First-principles data

| compound | space group | theory | remark | result |
|---|---|---|---|---|
| Sn3InMo2 | Fmm2, orthorhombic | DFT (PBEsol) | without LO-TO splitting | top optical phonon 225 cm⁻¹ |
| Pb2SiGe2C | P3m1, trigonal | HSE06 hybrid DFT | - | volume 23.5 Å³ per atom |
| AlZn2Ti3 | Cmmm, orthorhombic | HSE06 hybrid DFT | - | lowest optical phonon at the zone centre (negative if imaginary) 134.8 cm⁻¹ |
| NbTaAu2Ag4Se3S5 | Pm, monoclinic | r2SCAN meta-GGA | - | mean electronic relative permittivity 5.386; long-wavelength refractive index (mean over directions) 2.321 |